Within BEEF-vdW, P substituting for Ir in IrO2 (#136) (1-in-8 replacement) is found to have a density of states within about 0.4 eV of the Fermi level of 0.424 states/eV per atom.